Calculated properties

Calculations on a Zn atom (neighbours O at 1.99, 2.05, 2.06 and 2.07 Å; H at 1.82 Å; nearest metal Zn at 2.89 Å; 1.82 Å from the defect) at interstitial H (charge -1; as H on metal; nearest metals Zn at 1.8 Å, In at 2.0 Å, Zn at 2.8 Å, Zn at 3.0 Å and In at 3.0 Å) in amorphous In-Zn oxide (In:Zn = 1:2) with HSE06 on r²SCAN geometries (remark: such values missed their lab check; a learned potential made the glass; usually not the lowest form at this charge) yield a quadrupole coupling C_Q of ⁶⁷Zn of 11.7 MHz and a field-gradient asymmetry η of 0.69.
With HSE06 on r²SCAN geometries, we obtain for a Zn atom (bonded to 3 O; to 4 O without the defect; 2.57 Å from the defect) at an O vacancy (charge +2; the missing O was bonded to 1 Ga and 3 Zn; nearest metals Zn at 2.2 Å, Ga at 2.2 Å, Zn at 2.2 Å, Zn at 2.6 Å and Ga at 3.2 Å) in a-In–Ga–Zn–O with cation ratio In:Ga:Zn = 2:1:3 (remark: such values missed their lab check; a learned potential made the glass; includes a lasting rearrangement of the glass) a quadrupole coupling C_Q of ⁶⁷Zn of 55.8 MHz.
Calculations on a Zn atom (with a share of the trapped electrons; neighbours O at 1.96, 2.08 and 2.09 Å; nearest metal Zn at 2.39 Å; 1.78 Å from the defect) at an O vacancy holding one H (charge -1; as H on metal; the missing O was bonded to 1 Ga and 3 Zn; nearest metals Zn at 1.7 Å, Ga at 1.7 Å, Zn at 1.8 Å, Zn at 2.1 Å and Zn at 3.7 Å) in amorphous Ga-Zn mixed oxide with a molar Ga-to-Zn ratio of 1:1 with HSE06 on r²SCAN geometries (remark: such values missed their lab check; a learned potential made the glass; it may ionize in a larger cell; metals trap two of the electrons) yield a quadrupole coupling C_Q of ⁶⁷Zn of -22.5 MHz and a field-gradient asymmetry η of 0.09.
With HSE06 on r²SCAN geometries, we obtain for a Zn atom (neighbours O at 1.95, 1.98 and 1.99 Å; H at 1.61 Å; nearest metal Zn at 2.82 Å; 1.61 Å from the defect) at interstitial H (charge -1; as H on metal; nearest metals Zn at 1.6 Å, Zn at 1.7 Å, Zn at 2.4 Å, Zn at 2.5 Å and In at 3.1 Å) in amorphous In-Zn mixed oxide with a molar In-to-Zn ratio of 1:5 (remark: such values missed their lab check; a learned potential made the glass; usually not the lowest form at this charge) a quadrupole coupling C_Q of ⁶⁷Zn of -8.8 MHz and a field-gradient asymmetry η of 0.38.
Calculations on a Zn atom (bonded to 3 O; 2.13 Å from the defect) at an O vacancy holding two H (charge +2; as one H on metal and a hydroxyl; the missing O was bonded to 4 Zn; nearest metals Zn at 1.8 Å, Zn at 1.9 Å, Zn at 2.1 Å, Zn at 2.4 Å and Zn at 3.4 Å) in amorphous Ga-Zn oxide (Ga:Zn = 1:2) with HSE06 on r²SCAN geometries (remark: such values missed their lab check; a learned potential made the glass) yield a quadrupole coupling C_Q of ⁶⁷Zn of 47.1 MHz.
Calculations on a Zn atom (bonded to 3 O and 1 H; to 4 O without the defect; 1.93 Å from the defect) at an O vacancy holding two H (charge 0; as two H on metals; the missing O was bonded to 1 In and 3 Zn; nearest metals In at 2.0 Å, Zn at 2.1 Å, Zn at 2.1 Å, Zn at 2.3 Å and In at 3.3 Å) in amorphous In-Zn mixed oxide with a molar In-to-Zn ratio of 1:3 with DFT-r2SCAN (remark: such values missed their lab check; a learned potential made the glass) yield a quadrupole coupling C_Q of ⁶⁷Zn of 29.0 MHz and a field-gradient asymmetry η of 0.38.
Calculations on a Zn atom (bonded to 3 O; to 4 O without the defect; 1.58 Å from the defect) at an O vacancy (charge 0; the missing O was bonded to 1 In and 3 Zn; nearest metals Zn at 1.5 Å, Zn at 1.6 Å, Zn at 1.6 Å, In at 2.4 Å and Zn at 3.6 Å) in a-In–Ga–Zn–O with cation ratio In:Ga:Zn = 1:1:4 with DFT-r2SCAN (remark: such values missed their lab check; a learned potential made the glass) yield a quadrupole coupling C_Q of ⁶⁷Zn of -15.9 MHz and a field-gradient asymmetry η of 0.18.
Calculations on a Zn atom (bonded to 4 O at 1.90 to 2.19 Å) in amorphous In-Zn mixed oxide with a molar In-to-Zn ratio of 5:1 (non-defective cell, melt-quench realization 7) with LAK on r²SCAN geometries (remark: such values missed their lab check; a learned potential made the glass) yield a quadrupole coupling C_Q of ⁶⁷Zn of 29.7 MHz.
Calculations on a Zn atom (bonded to 4 O; 3.34 Å from the defect) at an O vacancy holding two H (charge +2; as one H on metal and a hydroxyl; the missing O was bonded to 1 In, 1 Ga and 1 Zn; nearest metals Zn at 1.9 Å, Ga at 2.1 Å, In at 2.9 Å, Ga at 3.3 Å and Ga at 3.3 Å) in a-In–Ga–Zn–O with cation ratio In:Ga:Zn = 1:2:1 with HSE06 on r²SCAN geometries (remark: such values missed their lab check; a learned potential made the glass) yield a quadrupole coupling C_Q of ⁶⁷Zn of -31.7 MHz.
Calculations on a Zn atom (bonded to 4 O; 3.57 Å from the defect) at an O vacancy holding two H (charge +2; as one H on metal and a hydroxyl; the missing O was bonded to 3 Ga; nearest metals Ga at 1.8 Å, Ga at 2.0 Å, Ga at 2.2 Å, Ga at 3.1 Å and Zn at 3.6 Å) in amorphous Ga-Zn mixed oxide with a molar Ga-to-Zn ratio of 5:1 with DFT-r2SCAN (remark: such values missed their lab check; a learned potential made the glass) yield a quadrupole coupling C_Q of ⁶⁷Zn of -25.4 MHz and a field-gradient asymmetry η of 0.40.
With HSE06 on r²SCAN geometries, we obtain for a Zn atom (bonded to 4 O; 2.90 Å from the defect) at interstitial H (charge +1; as a hydroxyl; nearest metals Zn at 2.5 Å, Zn at 2.5 Å, Ga at 2.7 Å, Zn at 2.9 Å and Zn at 3.3 Å) in amorphous Ga-Zn mixed oxide with a molar Ga-to-Zn ratio of 1:5 (remark: such values missed their lab check; a learned potential made the glass) a quadrupole coupling C_Q of ⁶⁷Zn of 25.3 MHz.
With HSE06 on r²SCAN geometries, we obtain for a Zn atom (bonded to 4 O; 3.18 Å from the defect) at interstitial H (charge +1; as a hydroxyl; nearest metals In at 2.5 Å, In at 2.6 Å, In at 2.7 Å, Ga at 2.7 Å and Zn at 3.0 Å) in a-In–Ga–Zn–O with cation ratio In:Ga:Zn = 5:1:6 (remark: such values missed their lab check; a learned potential made the glass) a quadrupole coupling C_Q of ⁶⁷Zn of -18.6 MHz.
Calculations on a Zn atom (bonded to 5 O; to 4 O without the defect; 3.71 Å from the defect) at an O vacancy with one H 2.3 Å away (charge -1; as H on metal; the missing O was bonded to 1 In and 2 Ga; the metals nearest to the vacant site are Ga at 1.5 Å, Zn at 1.6 Å, Zn at 2.3 Å, Ga at 2.5 Å and Ga at 3.0 Å) in amorphous InGaZnO$_{4}$ with DFT-r2SCAN (remark: such values missed their lab check; a learned potential made the glass; metals trap two of the electrons, and in HSE06 such forms are almost never as stable as charge +1) yield a quadrupole coupling C_Q of ⁶⁷Zn of 21.0 MHz and a field-gradient asymmetry η of 0.87.
With HSE06 on r²SCAN geometries, we obtain for a Zn atom (bonded to 4 O; 3.85 Å from the defect) at an O vacancy (charge 0; the missing O was bonded to 3 Ga; nearest metals Ga at 1.4 Å, Ga at 1.5 Å, Ga at 2.8 Å, Ga at 3.4 Å and Ga at 3.6 Å) in amorphous Ga-Zn mixed oxide with a molar Ga-to-Zn ratio of 2:1 (remark: such values missed their lab check; a learned potential made the glass; includes a lasting rearrangement of the glass) a quadrupole coupling C_Q of ⁶⁷Zn of 13.4 MHz.
Calculations on a Zn atom (bonded to 5 O; 3.55 Å from the defect) at an O vacancy (charge 0; the missing O was bonded to 2 In, 1 Ga and 1 Zn; nearest metals Ga at 1.6 Å, In at 1.9 Å, Zn at 2.3 Å, In at 2.7 Å and Ga at 3.0 Å) in amorphous In-Ga-Zn oxide (In:Ga:Zn = 1:1:2) with HSE06 on r²SCAN geometries (remark: such values missed their lab check; a learned potential made the glass; includes a lasting rearrangement of the glass) yield a quadrupole coupling C_Q of ⁶⁷Zn of 17.4 MHz.
Calculations on a Zn atom (bonded to 4 O; 3.27 Å from the defect) at an O vacancy (charge +2; the missing O was bonded to 2 In and 1 Ga; nearest metals In at 2.1 Å, In at 2.4 Å, Ga at 2.8 Å, Ga at 3.1 Å and Zn at 3.3 Å) in a-In–Ga–Zn–O with cation ratio In:Ga:Zn = 2:3:1 with HSE06 on r²SCAN geometries (remark: such values missed their lab check; a learned potential made the glass; includes a lasting rearrangement of the glass) yield a quadrupole coupling C_Q of ⁶⁷Zn of 23.2 MHz.
Calculations on a Zn atom (with a share of the trapped electrons; neighbours O at 1.98, 2.01 and 2.16 Å; nearest metal Zn at 2.55 Å; 1.67 Å from the defect) at an O vacancy (charge 0; the missing O was bonded to 1 In, 1 Ga and 2 Zn; nearest metals Zn at 1.6 Å, Zn at 1.7 Å, In at 2.2 Å, Ga at 2.4 Å and Zn at 2.8 Å) in amorphous In-Ga-Zn oxide (In:Ga:Zn = 1:3:6) with HSE06 on r²SCAN geometries (remark: such values missed their lab check; a learned potential made the glass) yield a quadrupole coupling C_Q of ⁶⁷Zn of 22.0 MHz and a field-gradient asymmetry η of 0.51.
With DFT-r2SCAN, we obtain for a Zn atom (bonded to 4 O; 3.16 Å from the defect) at an O vacancy holding two H (charge 0; as two H on metals; the missing O was bonded to 2 In and 1 Ga; nearest metals Ga at 2.0 Å, In at 2.0 Å, In at 2.2 Å, Ga at 3.2 Å and Ga at 3.4 Å) in a-In–Ga–Zn–O with cation ratio In:Ga:Zn = 3:2:1 (remark: such values missed their lab check; a learned potential made the glass) a quadrupole coupling C_Q of ⁶⁷Zn of 23.5 MHz and a field-gradient asymmetry η of 0.01.
Calculations on a Zn atom (bonded to 4 O; 3.48 Å from the defect) at an O vacancy with one H 2.2 Å away (charge -1; as H on metal; the missing O was bonded to 2 In and 1 Zn; the metals nearest to the vacant site are In at 1.6 Å, In at 1.8 Å, Zn at 2.3 Å, In at 3.2 Å and In at 3.3 Å) in amorphous In-Zn mixed oxide with a molar In-to-Zn ratio of 1:1 with LAK on r²SCAN geometries (remark: such values missed their lab check; a learned potential made the glass; the structure isn't a minimum in HSE06; it may ionize in a larger cell; metals trap two of the electrons, and in HSE06 such forms are almost never as stable as charge +1) yield a quadrupole coupling C_Q of ⁶⁷Zn of -23.2 MHz.